metallic rhodium (space group Fm3̄m), adsorbed N* on the (111) facet, non-reconstructed (332) vicinal, 12.3 Å terraces between close-packed type-B steps with triangular microfacets, N occupying fcc hollows at the step, each binding 2 terrace and 1 step-bottom Rh, N–N spacing 8.0 Å along the step | PBEsol (remark: not checked against measurements; on a coarse k-mesh; may be a saddle) | site energy referenced to the most favourable position at the step: 0.46 eV
titanium(III) nitride (space group Fm3̄m), adsorbed C* on the (100) facet, C adsorbed at the step and coordinated to 1 Ti at its edge and 1 Ti at its base, on unreconstructed stepped (501) with 10.5 Å terraces and steps parallel to [010], one C every 8.4 Å along the step | PBEsol (remark: not checked against measurements; the surface rearranges with the guest at the step, so a lower structure may exist; on a coarse k-mesh; may be a saddle) | site energy referenced to the most favourable position at the step: 1.96 eV